{"compound": "Ni2Ge (nickel germanide)", "space_group": "#194", "system": "r²SCAN geometry", "method": "DFT (r2SCAN)", "remark": "the lattice has imaginary phonons at 295 K in one or more functionals", "product ρλ of resistivity and mean free path (constant mean free path, along a) [×10⁻¹⁶ Ω m²]": 7.54, "product ρλ of resistivity and mean free path (constant mean free path, along c) [×10⁻¹⁶ Ω m²]": 11.0, "product ρλ of resistivity and mean free path (constant mean free path, from the conductivity's mean over directions) [×10⁻¹⁶ Ω m²]": 8.42}
{"compound": "layered hexagonal (held flat) AlN with B on 4.17% of the cation sites", "system": "clamped to the wurtzite phase's (0001) plane at +2% biaxial strain, one quasi-random Al46B2N48 cell", "method": "r²SCAN+rVV10", "remark": "not checked against measurements", "lattice constant a [Å]": 3.144, "lattice constant c [Å]": 4.362}
{"compound": "electron-induced dipolar dissociation of gaseous TaCl3Br into Cl⁻ and TaCl2Br⁺", "method": "CCSD(T)//ωB97X-D3(BJ)", "remark": "not checked against measurements", "thermochemical threshold energy at 0 K [eV]": 8.26}
{"compound": "aniline adsorbed on fluorinated monoclinic HfO2(-111), with 18.3 F per nm²", "system": "coverage 0.76 per nm², intact", "method": "r²SCAN+rVV10", "remark": "the surface is metastable, as it has a lower form; a bond of the surface opens", "deformation energy of the surface [eV]": 1.17, "deformation energy of the adsorbate [eV]": 0.09, "interaction energy of the deformed adsorbate and surface [eV]": -2.83, "nonlocal dispersion term of the adsorption energy [eV]": -0.33}
{"compound": "two-atom system of uncharged Mn and Nb in free space", "system": "lowest state found, head-on (180° c.m. scattering), c.m. energies", "method": "scalar-relativistic ωB97M-V", "remark": "not checked against measurements", "distance of closest approach (at 1 eV) [Å]": 1.636, "distance of closest approach (at 3 eV) [Å]": 1.526, "distance of closest approach (at 10 eV) [Å]": 1.368, "distance of closest approach (at 30 eV) [Å]": 1.200, "distance of closest approach (at 100 eV) [Å]": 0.988, "distance of closest approach (at 300 eV) [Å]": 0.794}
{"compound": "H transfer from adsorbed Si3H8 to the Ni/Si-terminated NiSi(010) surface (unit cell with b < a < c) to give SiH3SiHSiH3* and H*", "method": "RPBE//rev-vdW-DF2", "remark": "further bonds break past the saddle", "energy of the transition state relative to the gas-phase reactant [eV]": -0.29}
{"compound": "two-atom system of uncharged S and V in free space", "system": "lowest-energy state found, with respect to the isolated atoms", "method": "scalar-relativistic CCSD(T)", "remark": "not checked against measurements", "interaction energy (1.3 Å apart) [eV]": 15.64, "interaction energy (1.4 Å apart) [eV]": 8.290, "interaction energy (1.5 Å apart) [eV]": 3.467, "interaction energy (1.6 Å apart) [eV]": 0.219, "interaction energy (1.8 Å apart) [eV]": -3.223}
{"compound": "R3m phase of InGaZnO4 with silicon impurities occupying 6.25% of the indium lattice sites (7.7×10²⁰ per cm³)", "system": "Ga/Zn layer-ordered crystal, periodic neutral dopants, pristine r2SCAN cell, no SOC", "method": "DFT (r2SCAN)", "remark": "not checked against measurements", "number of free electrons per dopant": 1}
{"compound": "pristine Cu(111)", "system": "reaction HfCp(NMe2)3 → Hf(C5H5)(NMe2)2* + NMe2* (HfCp(NMe2)3 = (cyclopentadienyl)tris(dimethylamido)hafnium) at a full inhibitor layer of pivalic acid (bound by tBuCOOH → C5H9O2* + ½ H2; 3.4 per nm²), cell footprint 1.48 nm², gas pressure set to 10 Pa", "method": "transition-state theory on r²SCAN+rVV10", "remark": "not checked against measurements; a structure isn't fully relaxed; from a constrained structure, not a true saddle; the final products' energy is unknown; the inhibitors move aside, over an unknown barrier; with estimated vibrations", "log10 of the net rate per site in s⁻¹, ignoring competing reactions (150 °C)": -43.2, "log10 of the net rate per site in s⁻¹, ignoring competing reactions (250 °C)": -36.0, "log10 of the net rate per site in s⁻¹, ignoring competing reactions (350 °C)": -31.1}
{"compound": "corundum-type Ga2O3", "system": "antimony-for-gallium substitution (Sb_Ga), charge +2, defect conc. 1E20 cm-3, w/o free-carrier scattering", "method": "HSE06 (partly with r²SCAN force constants) + T-matrix and Boltzmann transport", "remark": "the same calculation in r2SCAN missed its lab check on dopants that give free carriers", "mean phonon-defect scattering rate from the mass change alone (1.5 THz) [ns⁻¹]": 0.17, "mean phonon-defect scattering rate from the mass change alone (2 THz) [ns⁻¹]": 0.69, "mean phonon-defect scattering rate from the mass change alone (3 THz) [ns⁻¹]": 9.3, "mean phonon-defect scattering rate from the mass change alone (4 THz) [ns⁻¹]": 33, "mean phonon-defect scattering rate from the mass change alone (6 THz) [ns⁻¹]": 23, "mean phonon-defect scattering rate from the mass change alone (8 THz) [ns⁻¹]": 23}
{"compound": "ZnO:Se (P63mc, [Se] = 2.6×10²¹ cm⁻³, 6.25% of O sites)", "system": "periodic charge-neutral doping, pristine r2SCAN lattice constants, SOC not included", "method": "DFT (r2SCAN)", "remark": "not checked against measurements; the valence band edge is ill-defined", "computed mean energy of the Se p level in the gap (above the valence band edge) [eV]": 0.26, "computed bottom of the Se p level in the gap (above the valence band edge) [eV]": -0.10, "computed top of the Se p level in the gap (above the valence band edge) [eV]": 0.66, "filling of the Se p level in the gap [%]": 100, "share on Se of the Se p level in the gap [%]": 30}
{"compound": "H_i defect in amorphous In-Zn oxide, cation ratio In:Zn = 1:2", "system": "realization no. 6 of the 156-atom cell", "method": "r²SCAN + transition-state theory", "remark": "a learned potential made the glass; not checked against measurements", "ratio of the proton's diffusivity to the deuteron's (at 100 °C)": 2.7, "ratio of the proton's diffusivity to the deuteron's (at 200 °C)": 1.8, "ratio of the proton's diffusivity to the deuteron's (at 300 °C)": 1.5, "ratio of the proton's diffusivity to the deuteron's (at 400 °C)": 1.4}